Simulation summary

formula; space group; theory; result
Ag3Al4; I4mm; r2SCAN; "ε2^inter(0.5 eV) 127; ε2^inter(0.75 eV) 79; ε2^inter(1 eV) 45; ε2^inter(1.25 eV) 35; ε2^inter(1.5 eV) 34; ε2^inter(2 eV) 30"
CaNiRhGa2; I-4m2; r2SCAN; "ε2^inter(0.5 eV) 52; ε2^inter(0.75 eV) 33; ε2^inter(1 eV) 28; ε2^inter(1.25 eV) 28; ε2^inter(1.5 eV) 22; ε2^inter(2 eV) 18"
Ba2PtAu2; C2/m; r2SCAN; "ε2^inter(0.5 eV) 20; ε2^inter(0.75 eV) 18; ε2^inter(1 eV) 17; ε2^inter(1.25 eV) 13; ε2^inter(1.5 eV) 12; ε2^inter(2 eV) 11"
Sc2MgIr2; Immm; r2SCAN; "ε2^inter(0.5 eV) 36; ε2^inter(0.75 eV) 43; ε2^inter(1 eV) 30; ε2^inter(1.25 eV) 21; ε2^inter(1.5 eV) 17; ε2^inter(2 eV) 17"
CaMg2Pd2; I4/mmm; r2SCAN; "ε2^inter(0.5 eV) 49; ε2^inter(0.75 eV) 29; ε2^inter(1 eV) 25; ε2^inter(1.25 eV) 22; ε2^inter(1.5 eV) 19; ε2^inter(2 eV) 9.1"
Er6Zn23; Fm-3m; r2SCAN; "ε2^inter(3 eV) 17; ε2^inter(5 eV) 5.8"
Sc5GeO5; C2/m; r2SCAN; "ε2^inter(0.5 eV) 6.7; ε2^inter(0.75 eV) 2.8; ε2^inter(1 eV) 1.6; ε2^inter(1.25 eV) 2.8; ε2^inter(1.5 eV) 2.8; ε2^inter(2 eV) 2.7"
CaAgZnSn2; I-4m2; r2SCAN; "ε2^inter(3 eV) 17; ε2^inter(5 eV) 5.3"
Ca3Pt4Ge4; Immm; r2SCAN; "ε2^inter(0.5 eV) 40; ε2^inter(0.75 eV) 30; ε2^inter(1 eV) 18; ε2^inter(1.25 eV) 15; ε2^inter(1.5 eV) 14; ε2^inter(2 eV) 15"
ZrRu2Si2; I4/mmm; r2SCAN; "ε2^inter(0.5 eV) 29; ε2^inter(0.75 eV) 31; ε2^inter(1 eV) 27; ε2^inter(1.25 eV) 14; ε2^inter(1.5 eV) 13; ε2^inter(2 eV) 12"
Ba2In3GaAl4; P-4m2; r2SCAN; "ε2^inter(3 eV) 16; ε2^inter(5 eV) 4.3"
Ti3Ni2Ru; P4/mmm; r2SCAN; "ε2^inter(0.5 eV) 83; ε2^inter(0.75 eV) 54; ε2^inter(1 eV) 27; ε2^inter(1.25 eV) 20; ε2^inter(1.5 eV) 21; ε2^inter(2 eV) 14"